Calculated properties

At the HSE06 level, Ca$_{11}$Pt$_2$Ge$_{17}$O$_{48}$ (P1, triclinic) shows a calculated band gap of 3.68 eV. At the HSE06 level, Li$_2$HgIn$_2$S$_5$ (Cm, monoclinic) shows a calculated band gap of 2.18 eV. At the r²SCANh level, Cs$_8$PbSn$_7$I$_8$O$_{48}$ (P312, trigonal) shows a calculated band gap of 3.79 eV. According to HSE06, Hf$_3$Pt$_3$Sb$_4$ (I-43d, cubic) has a calculated band gap of 1.16 eV. At the r2SCAN level, Ti$_4$CoGa (P4/mcc, tetragonal) (ISPIN = 1) shows a calculated band gap of 0.00 eV. At the r²SCAN+rVV10 level, K$_2$Ga$_7$Te (R-3m, rhombohedral) shows a calculated band gap of 0.00 eV. At the HSE06 level, CsMoSb (P63/m) shows a calculated band gap of 0.41 eV. According to r²SCAN+rVV10, Ca$_2$PbF$_6$ (Pnma, orthorhombic) has a calculated band gap of 5.32 eV. At the HSE06 level, HgZn$_2$S$_3$ (Fdd2, orthorhombic) shows a calculated band gap of 2.09 eV. At the HSE06 level, MoSiN$_3$H (R3m, rhombohedral) shows a calculated band gap of 2.51 eV. According to HSE06+D3, BiAu$_4$Sb$_4$P$_7$F$_{48}$ (P1, triclinic) has a calculated band gap of 5.16 eV. According to HSE06, Ca3CrN3 (P63/m) has a calculated band gap of 0.00 eV. At the HSE06 level, Cd$_4$B$_6$O$_{13}$ (I-43m, cubic) shows a calculated band gap of 4.21 eV. According to r2SCAN, Ta$_3$O (C2/m, monoclinic) has a calculated band gap of 0.00 eV. According to TASK, Ba3ZnO4 (R-3c) has a calculated band gap of 3.48 eV. At the r2SCAN level, SrPt (Fm-3m, cubic) shows a calculated band gap of 0.42 eV. At the HSE06 level, Mg$_2$SeS (P-6m2, hexagonal) shows a calculated band gap of 3.46 eV. At the HSE06 level, BaSr$_3$Mn$_2$Ti$_2$O$_{12}$ (P6$_3$/mmc, hexagonal) shows a calculated band gap of 3.55 eV. At the HSE06+D3 level, Au$_4$NbSb$_4$P$_7$F$_{48}$ (P1, triclinic) shows a calculated band gap of 3.21 eV. According to HSE06, GdBi$_{16}$ScAs$_6$Te$_{18}$ (P1, triclinic) has a calculated band gap of 0.60 eV. At the DD-RSH-CAM level, MgO (R-3m) shows a calculated band gap of 8.25 eV. Experiment gives MgO (Fm-3m) a band gap of 7.6 eV. At the r2SCAN level, Sc$_6$HfNb$_5$O$_{24}$ (P-1, triclinic) shows a calculated band gap of 3.36 eV. At the HSE06 level, Mg4Cd3Se2S5 (I-4m2) shows a calculated band gap of 2.36 eV. At the HSE06 level, Cs$_2$AgTaTe$_4$ (Fddd, orthorhombic) shows a calculated band gap of 2.19 eV. According to HSE06, RaCu$_2$ThS$_4$ (P2$_1$, monoclinic) has a calculated band gap of 2.62 eV. At the HSE06 level, Na2HgGeO4 (C2/c, #15) shows a calculated band gap of 2.58 eV. At the HSE06 level, Li2Cu2Mg2PH4Cl9 (P1) shows a calculated band gap of 4.29 eV. At the HSE06 level, Cu$_3$TaSe$_2$S$_2$ (Cmm2, orthorhombic) shows a calculated band gap of 2.60 eV. According to HSE06, CaY$_7$Si$_3$O$_{16}$(AsO$_4$) (P1, triclinic) has a calculated band gap of 5.94 eV. At the HSE06 level, La$_7$Sc$_8$ThO$_{24}$ (Pm, monoclinic) shows a calculated band gap of 0.00 eV. At the r2SCAN level, LuGe$_2$ (I4$_1$/amd, tetragonal) shows a calculated band gap of 0.00 eV. Experimentally, LuGe2 (ZrSi2 type, Cmcm) has a band gap of 0 eV (a metal, no gap). According to HSE06, Li2HoYTe4 (P3m1) (remark: 4f levels left out) has a calculated band gap of 1.98 eV.